Computed values

| compound | case | theory | remark | ΔE_rxn for the ligand-uptake step [eV] |
|---|---|---|---|---|
| fluorinated alpha-Al₂O₃(0001), 15.3 F/nm² | reaction Al(CH3)* + F* + CH4(g) → Al(CH3)2* + HF(g) at a top Al atom (originally bonded to 3 O and 3 F), 1.37 nm² supercell | rev-vdW-DF2//r²SCAN+rVV10 | not checked against measurements | 3.14 |